DFT results

Within r2SCAN, silver(III) oxide [Fdd2, No. 43] (under uniaxial strain of +3% in the [001] direction, other dimensions fixed) (remark: without LO-TO splitting) is found to have a highest optical phonon frequency at Γ of 567 1/cm.

LiBiF4 [I41/amd] was studied in HSE06 (remark: without LO-TO splitting), where its highest optical phonon frequency at Γ equals 456 1/cm.

Within r2SCAN, Sn$_2$MoHfS$_8$ [C2/m, No. 12] (+0.75% biaxial strain parallel to (010)) (remark: without LO-TO splitting) is found to have a highest optical phonon frequency at Γ of 338 1/cm.

Mg$_2$Cd$_2$STe$_3$ [P3m1, No. 156] was studied in r2SCAN (remark: without LO-TO splitting), where its highest optical phonon frequency at Γ equals 295 1/cm.

Within BEEF-vdW, GaKTe$_2$ [I4/mcm, No. 140] (remark: without LO-TO splitting) is found to have a highest optical phonon frequency at Γ of 203 1/cm.

Cd$_2$Sn$_2$AsBiSb$_2$ [C2, No. 5] was studied in LDA (remark: without LO-TO splitting), where its highest optical phonon frequency at Γ equals 208 1/cm.

Na2ScO6I [#148] was studied in HSE06 (remark: without LO-TO splitting), where its highest optical phonon frequency at Γ equals 845 1/cm.

Within PBEsol, AlB3As4 [R3m] (at 16 GPa) (remark: without LO-TO splitting) is found to have a highest optical phonon frequency at Γ of 750 1/cm.

Within PBEsol, MoTa$_2$O$_8$ [Cmm2, No. 35] (constrained to the V$_2$MoO$_8$ lattice) (remark: doubtful: two programs disagree under PBEsol; without LO-TO splitting) is found to have a highest optical phonon frequency at Γ of 1083 1/cm.

Within PET-MAD-S 1.6 (machine-learned potential), AlCu$_3$Ba$_2$ [Cm, No. 8] (remark: without LO-TO splitting) is found to have a highest optical phonon frequency at Γ of 276 1/cm.

Within HSE06, AuNa$_3$C$_4$N$_4$ [R3c, No. 161] (remark: without LO-TO splitting) is found to have a highest optical phonon frequency at Γ of 2201 1/cm.

YAsV$_2$O$_8$ [I$\bar{4}$m2, No. 119] was studied in r2SCAN (remark: without LO-TO splitting), where its highest optical phonon frequency at Γ equals 932 1/cm.